DFT results

r2SCAN+rVV10 gives an isolated Ru adatom on strained Ta(110) (in-plane ε_xx = ε_yy = −1.5%) a distance to the nearest Ta atom (at its lowest site) of 2.41 Å, a height above the clean surface's outermost atom (at its lowest site) of 1.72 Å, a Bader charge (at its lowest site) of -0.98 e and a magnitude of its Hirshfeld spin moment (at its lowest site) of 0.00 μB.
rev-vdW-DF2 predicts that one P atom adsorbed on the Ta-terminated side of a clean θ-TaN(0001) slab has a distance to the nearest Ta atom (at the easiest hop's saddle) of 2.41 Å, a height above the clean surface's outermost atom (at the easiest hop's saddle) of 1.90 Å, a Bader charge (at the easiest hop's saddle) of -0.97 e and a magnitude of its Hirshfeld spin moment (at the easiest hop's saddle) of 0.00 μB.
r2SCAN+rVV10 gives a single Mo adatom on Cu(111) with Ta in a quarter of its top layer (remark: the adatom is metastable, as it's lower once it enters or rearranges the surface; the adatom is partly embedded, or the surface buckles under it; functionals disagree on its spin; the added element's arrangement is assumed) a distance to the nearest Ta atom (at its lowest site) of 2.29 Å, a height above the clean surface's outermost atom (at its lowest site) of 1.66 Å, a Bader charge (at its lowest site) of 0.16 e and a magnitude of its Hirshfeld spin moment (at its lowest site) of 1.76 μB.